Compound  Symmetry  Method  Volume [Å³/atom]
ZrNb2Pd9  I4/mmm  DFT-r2SCAN  15.5
La3Lu2Ga3O12  Ia-3d  DFT-r2SCAN  13.9